Task: estimate the r2SCAN meta-GGA result for a Ga atom (neighbours O at 1.79, 1.83, 1.89 and 1.95 Å; nearest metal Zn at 2.82 Å; 3.06 Å from the defect) at an O vacancy (charge +2; the missing O was bonded to 1 In and 2 Ga; nearest metals In at 2.3 Å, Ga at 2.5 Å, Zn at 2.9 Å, Ga at 3.1 Å and Ga at 3.5 Å) in low-density a-InGaZnO4 model with ρ = 5.53 g·cm⁻³ (remark: such values missed their lab check; a learned potential made the glass).
Answer: quadrupole coupling C_Q of ⁷¹Ga -20.0 MHz and field-gradient asymmetry η 0.46